[r²SCAN] Al3Rh4Y in R-3m, No. 166: intraband plasma frequency = 3.92 eV, root mean square (RMS) electron velocity on the Fermi surface = 5.94 ×10⁵ m/s, resistivity–mean free path product (ρλ) = 21.3 ×10⁻¹⁶ Ω m², lowest plasma frequency ω_p = 2.68 eV, ω_p,max = 4.41 eV, best-axis ρλ = 16.9 ×10⁻¹⁶ Ω m²
[r2SCAN+rVV10] Ba4Se2BrCl in P2/m: width of the photon-energy range with hyperbolic dispersion = 0.00 eV, mean imaginary dielectric constant ε₂ due to interband transitions at wavelengths of 800 to 2500 nm = 0.72
[r²SCAN] CaZrPt2As2 in P63/mmc: Zr 4d orbital occupancy per atom = 2.8, DOS-weighted average of E − E_F over occupied Zr 4d states = -2.96 eV, Pt 5d orbital occupancy per atom = 9.0, DOS-weighted average of E − E_F over occupied Pt 5d states = -3.79 eV, As 4s orbital occupancy per atom = 1.7, DOS-weighted average of E − E_F over occupied As 4s states = -11.57 eV
[r2SCAN+U] Li3Mn3TiO8 in P-1: V/N = 9.9 Å³/atom
[r²SCAN] TiNiRhIn in I-4m2: nearest-neighbour bond length d(Ni–In) = 2.71 Å, nearest-neighbour bond length d(Ti–Ni) = 2.71 Å, nearest-neighbour bond length d(Ti–Rh) = 2.71 Å
[r²SCAN] Ca2Ir3In9 in Cmcm: Ir 5d orbital occupancy per atom = 8.2, DOS-weighted average of E − E_F over occupied Ir 5d states = -2.42 eV, In 5s orbital occupancy per atom = 1.1, DOS-weighted average of E − E_F over occupied In 5s states = -5.87 eV, In 5p orbital occupancy per atom = 2.2, DOS-weighted average of E − E_F over occupied In 5p states = -3.36 eV
[r2SCAN+U] TaFeLi4O6 in C2, No. 5: separation of the two highest valence bands in the VBM spin channel = 0.03 eV
[r2SCAN+rVV10] C10H11FINO2 in P-1, No. 2: V/N = 10.1 Å³/atom
[r2SCAN+U] MgFeVP4O14 in P1, No. 1: electric field gradient V_zz at Mg = -2.09 ×10²¹ V/m², Mg quadrupolar asymmetry parameter η_Q = 0.35, absolute value of eQV_zz/h at the magnesium nucleus = 10.1 MHz, highest nuclear quadrupole resonance frequency of magnesium = 2.95 MHz, electric field gradient V_zz at Fe = -4.17 ×10²¹ V/m², Fe quadrupolar asymmetry parameter η_Q = 0.71
[r2SCAN + spin-orbit coupling] HfUNa2N4 in P2/m, No. 10: hole-band spin splitting = 0.00 meV, VB spin-splitting coefficient α = 0.00 eV Å, spin splitting of the conduction band = 0.00 meV, conduction-band spin-splitting coefficient α = 0.00 eV Å
[r²SCAN] In5PtZr in P4/mmm, No. 123: ratio of absorption cross-section to particle volume for a small sphere suspended in water at wavelengths of 400 to 700 nm = 13 μm²/μm³, ratio of absorption cross-section to particle volume for a small sphere suspended in water at wavelengths of 700 to 1350 nm = 4.9 μm²/μm³
[r²SCAN] IrCoSb2 in P-3m1, No. 164: unscreened Drude ħω_p = 4.65 eV, position of the lowest plasmon resonance = 19.71 eV, localized surface plasmon resonance quality factor −ε_1/ε_2 at 633 nm = 0.18, solar absorptance of an opaque sample = 43 %, T_lum (film thickness 10 nm) = 33 %, mean imaginary dielectric constant ε₂ due to interband transitions at wavelengths of 800 to 2500 nm = 36